{"compound": "(111) face of bare aluminum", "system": "ordered monolayer of the carboxylic acid C7H6O2 (R-COOH → RCOO* + ½ H2, R = phenyl), 1-molecule cell, 3.63 molecules/nm²", "method": "rev-vdW-DF2", "average number of bonds anchoring the adsorbate to the surface [per molecule]": 2, "bond length ⟨r(O_mol–Al_surf)⟩ [Å]": 1.90}
{"compound": "bare Ru(0001)", "system": "ordered monolayer of the sulfonic acid C6H6O3S (R-SO3H → RSO3* + ½ H2, R = phenyl), 4.54 molecules per nm², 2 per cell", "method": "rev-vdW-DF2", "average number of bonds anchoring the adsorbate to the surface [per molecule]": 3, "bond length ⟨r(O_mol–Ru_surf)⟩ [Å]": 2.20}
{"compound": "(111) face of bare rhodium", "system": "ordered monolayer of the thiol C2H6S (R-SH → RS* + ½ H2, R = ethyl), 1-molecule cell, 4.02 molecules/nm²", "method": "rev-vdW-DF2", "average number of bonds anchoring the adsorbate to the surface [per molecule]": 3, "bond length ⟨r(S_mol–Rh_surf)⟩ [Å]": 2.50}
{"compound": "(110) face of bare tantalum", "system": "ordered monolayer of the carboxylic acid C13H10O2 (R-COOH → RCOO* + ½ H2, R = biphenyl-4-yl), 2-molecule cell, 3.72 molecules/nm²", "method": "rev-vdW-DF2", "remark": "a carboxylate has bent over, and binds through its carbon too", "average number of bonds anchoring the adsorbate to the surface [per molecule]": 7.5, "bond length ⟨r(O_mol–Ta_surf)⟩ [Å]": 2.18, "bond length ⟨r(C_mol–Ta_surf)⟩ [Å]": 2.54}
{"compound": "4H-SiC(0001), with one OH on each top Si atom", "system": "ordered monolayer of the aminosilane C16H21NSi (O-H* + R-SiMe2(NMe2) → O-SiMe2R* + HNMe2, R = biphenyl-4-yl), 2.44 molecules per nm², 1 per cell", "method": "rev-vdW-DF2", "remark": "on the hexagonally stacked one of this polytype's two terraces", "average number of bonds anchoring the adsorbate to the surface [per molecule]": 1, "d(Si_mol–O_surf) [Å]": 1.69}
{"compound": "unpassivated (10-10) face of wurtzite ZnO", "system": "ordered monolayer of the thiol C6HF5S (R-SH → RS* + H*, R = pentafluorophenyl, H* on a surface anion), 2-molecule cell, 2.39 molecules/nm²", "method": "rev-vdW-DF2", "average number of bonds anchoring the adsorbate to the surface [per molecule]": 2, "bond length ⟨r(S_mol–Zn_surf)⟩ [Å]": 2.43}
{"compound": "(111) face of bare platinum", "system": "ordered monolayer of the phosphonic acid C12H11O3P (R-PO(OH)2 → RPO3H* + ½ H2, R = biphenyl-4-yl), 2-molecule cell, 5 molecules/nm²", "method": "rev-vdW-DF2", "remark": "includes a rearrangement of the surface", "average number of bonds anchoring the adsorbate to the surface [per molecule]": 2.5, "bond length ⟨r(O_mol–Pt_surf)⟩ [Å]": 2.27}
{"compound": "unpassivated (0001) face of hexagonal La₂O₃", "system": "ordered monolayer of the sulfonic acid C6H6O3S (R-SO3H → RSO3* + H*, R = phenyl, H* on a surface anion), 2-molecule cell, 3.74 molecules/nm²", "method": "rev-vdW-DF2", "remark": "includes a rearrangement of the surface", "average number of bonds anchoring the adsorbate to the surface [per molecule]": 4, "bond length ⟨r(O_mol–La_surf)⟩ [Å]": 2.84}
{"compound": "bare Ir(111)", "system": "ordered monolayer of the phosphonic acid C2H7O3P (R-PO(OH)2 → RPO3H* + ½ H2, R = ethyl), 5.24 molecules per nm², 1 per cell", "method": "rev-vdW-DF2", "average number of bonds anchoring the adsorbate to the surface [per molecule]": 2, "bond length ⟨r(O_mol–Ir_surf)⟩ [Å]": 2.16}
{"compound": "bare Ni(111)", "system": "ordered monolayer of the carboxylic acid C13H10O2 (R-COOH → RCOO* + ½ H2, R = biphenyl-4-yl), 4.81 molecules per nm², 2 per cell", "method": "rev-vdW-DF2", "average number of bonds anchoring the adsorbate to the surface [per molecule]": 2, "bond length ⟨r(O_mol–Ni_surf)⟩ [Å]": 1.94}